Computed values

Q: What does DFT (PBEsol) give for Cu2BeCl4 [I-42m, No. 121]?
A: The mean high-frequency relative permittivity is 3.850, the long-wavelength refractive index n∞ averaged over polarisation directions is 1.962 and the extraordinary minus ordinary refractive index is -0.020.